DFT results

At the EV93 level, Nb at the Ge position (NbGe) in Fr2 Ge1 P2 [#72] (10% Nb substitution) shows a net spin magnetisation per cell of 1.012 Bohr magnetons and a maximum local spin moment of 0.590 Bohr magnetons.
At the DFT (r2SCAN) level, the (100) surface of Ba3Ge4 [Immm] (4.2 Å film) shows a workfunction of 2.8 eV.